First-principles data

orthorhombic Hf1 Ni2 Sn2 Ti1 (No. 31)
functional: PET-OMat-S (machine-learned potential)
lowest optical phonon at the zone centre (negative if imaginary): 81.43 cm⁻¹

monoclinic Al3 Co1 Ni2 (No. 11)
functional: PET-OMat-S (machine-learned potential)
lowest optical phonon at the zone centre (negative if imaginary): 121.0 cm⁻¹

IrCoSi2 (P21)
functional: PBE
lowest optical phonon at the zone centre (negative if imaginary): 104.3 cm⁻¹

tetragonal Ag1 Br1 Cl3 Li3 (No. 107)
functional: PBE
lowest optical phonon at the zone centre (negative if imaginary): 44.37 cm⁻¹

SnSiO4 (Pc)
functional: MACE-MPA-0+D3(BJ) (machine-learned potential)
lowest optical phonon at the zone centre (negative if imaginary): 77.34 cm⁻¹

tetragonal C1 Hf5 N4 (No. 87)
functional: PET-OMAD-S (machine-learned potential)
lowest optical phonon at the zone centre (negative if imaginary): 133.0 cm⁻¹

GaAl4As4Sb (R3m)
functional: PET-MAD-S 1.6 (machine-learned potential)
lowest optical phonon at the zone centre (negative if imaginary): 43.95 cm⁻¹

TiMoAl4 (P2/m)
functional: PET-OMat-S (machine-learned potential)
lowest optical phonon at the zone centre (negative if imaginary): 113.7 cm⁻¹

tetragonal Ag1 Th2 (No. 140)
functional: PET-MAD-S 1.6 (machine-learned potential)
lowest optical phonon at the zone centre (negative if imaginary): 56.58 cm⁻¹

tetragonal Hg4 Te5 Zn1 (No. 119)
functional: Stillinger-Weber (force field)
lowest optical phonon at the zone centre (negative if imaginary): 28.87 cm⁻¹

trigonal Bi1 Pd1 Pt1 Sb1 (No. 156)
functional: MACE-MPA-0 (machine-learned potential)
lowest optical phonon at the zone centre (negative if imaginary): 62.58 cm⁻¹

orthorhombic Co1 Fe1 Ni1 (No. 44)
functional: SevenNet-0 (machine-learned potential)
lowest optical phonon at the zone centre (negative if imaginary): 141.1 cm⁻¹

orthorhombic B2 Co1 Ni1 (No. 26)
functional: PBE
lowest optical phonon at the zone centre (negative if imaginary): 183.4 cm⁻¹

rhombohedral As1 P1 Sn1 Zn1 (No. 160)
functional: PET-OMAD-S (machine-learned potential)
lowest optical phonon at the zone centre (negative if imaginary): 45.37 cm⁻¹

BeGeAs2 (R3m)
functional: PET-MAD-S 1.6 (machine-learned potential)
lowest optical phonon at the zone centre (negative if imaginary): 74.52 cm⁻¹

monoclinic Al1 Cu2 In1 O4 (No. 12)
functional: PBEsol
lowest optical phonon at the zone centre (negative if imaginary): 105.2 cm⁻¹

orthorhombic Pb2 Se2 Sn1 Te1 (No. 44)
functional: PBEsol
lowest optical phonon at the zone centre (negative if imaginary): -50.20 cm⁻¹

trigonal Cu2 Ga1 In1 O4 (No. 164)
functional: SevenNet-0 (machine-learned potential)
lowest optical phonon at the zone centre (negative if imaginary): 33.60 cm⁻¹

tetragonal Ag1 Cu1 Zn2 (No. 123)
functional: PBE
lowest optical phonon at the zone centre (negative if imaginary): 95.13 cm⁻¹

monoclinic Al1 Ga2 Li3 O6 (No. 12)
functional: PBEsol
lowest optical phonon at the zone centre (negative if imaginary): 154.5 cm⁻¹
mean electronic relative permittivity: 3.527

monoclinic Ba1 S3 Se1 (No. 11)
functional: PET-OMat-S (machine-learned potential)
lowest optical phonon at the zone centre (negative if imaginary): 16.01 cm⁻¹

monoclinic Al1 Ge2 Sn1 Y2 (No. 12)
functional: PET-MAD-S 1.6 (machine-learned potential)
lowest optical phonon at the zone centre (negative if imaginary): 58.77 cm⁻¹

GeSi2C2Sn (P3m1)
functional: PBE
lowest optical phonon at the zone centre (negative if imaginary): 73.52 cm⁻¹

PtPd5Si3 (Amm2)
functional: PET-OMat-S (machine-learned potential)
lowest optical phonon at the zone centre (negative if imaginary): 63.81 cm⁻¹

orthorhombic Ge1 Pt2 Si1 (No. 31)
functional: SevenNet-0 (machine-learned potential)
lowest optical phonon at the zone centre (negative if imaginary): 11.81 cm⁻¹

Al2NP (R-3m)
functional: PET-OMat-S (machine-learned potential)
lowest optical phonon at the zone centre (negative if imaginary): 207.3 cm⁻¹

orthorhombic Fe1 Ni1 Pt2 (No. 47)
functional: EAM (force field)
lowest optical phonon at the zone centre (negative if imaginary): 68.46 cm⁻¹

monoclinic Ni1 Pd1 Si2 (No. 11)
functional: PBEsol
lowest optical phonon at the zone centre (negative if imaginary): 128.0 cm⁻¹

monoclinic Bi1 Sb3 Te6 (No. 6)
functional: MACE-MPA-0+D3(BJ) (machine-learned potential)
lowest optical phonon at the zone centre (negative if imaginary): 46.20 cm⁻¹

rhombohedral Bi1 Na1 Se1 Te1 (No. 160)
functional: PBE
lowest optical phonon at the zone centre (negative if imaginary): 66.55 cm⁻¹

rhombohedral C2 Nb1 Sc1 (No. 166)
functional: PET-OMAD-S (machine-learned potential)
lowest optical phonon at the zone centre (negative if imaginary): 203.5 cm⁻¹

LiAuSn2 (P-3m1)
functional: PET-OMAD-S (machine-learned potential)
lowest optical phonon at the zone centre (negative if imaginary): 100.2 cm⁻¹